When a (110) slab of Ga2IrSc (thickness ≈ 8 Å, indices referred to the ordered cell) is calculated with PBEsol, the work function Φ is 3.60 eV. We ran rev-vdW-DF2 on the (100) surface plane of Nb6RhW (I4/mmm) (t_film = 9.1 Å) and found that its work function Φ is 4.73 eV. When a 2D form of Hf3Se2 (I4/mmm) (3L) is calculated with HSE03 (remark: doubtful), the work function Φ is 3.89 eV. When the (010) surface plane of Al5HfRh6 (Cmmm) (t_film = 18.9 Å) is calculated with HSE06, the work function Φ is 4.97 eV. When the (100) surface plane of Cu5Ni (C2/m) (t_film = 7.5 Å) is calculated with r²SCAN, the work function Φ is 4.39 eV. When the (010) surface plane of Au2CoPdSn4 (C2/m) (t_film = 6.2 Å) is calculated with HSE06, the work function Φ is 4.39 eV. We ran r²SCAN on the (001) surface plane of InMg5Pt6 (Immm) (t_film = 6.3 Å) and found that its work function Φ is 4.33 eV. We ran HSE06 on a (111) slab of In3Yb (around 8 angstroms thick, outermost indium swapped out for lead) (remark: doubtful) and found that its work function Φ is 3.77 eV.